Calculated properties

r2SCAN predicts that Sr₂HfIrO₆ (C2/m, No. 12) has a total magnetic moment per atom of 0.1 Bohr magnetons per atom.

HSE06+SOC predicts that Ba4Bi2O (I4/mmm) has an electrical conductivity per relaxation time σ/τ of the undoped material at 300 K of 0.00011 ×10¹⁸ per Ω m s, an electrical conductivity per relaxation time σ/τ of the undoped material at 600 K of 0.030 ×10¹⁸ per Ω m s and an electrical conductivity per relaxation time σ/τ of the undoped material at 900 K of 0.24 ×10¹⁸ per Ω m s.

PBEsol+SOC predicts that Pd₅SnSi (P4/mmm, No. 123) has a Tc with μ* = 0.10 of 0.00 K and a Tc with μ* = 0.16 of 0.00 K.

HSE06+SOC gives free carriers (electrons) in CuPt-ordered In₂AsP a thermoelectric power (TEP) at 600 K with doping of 1e+18 per cubic centimetre of -229 μV/K and a thermoelectric power (TEP) at 600 K with doping of 1e+19 per cubic centimetre of -87 μV/K.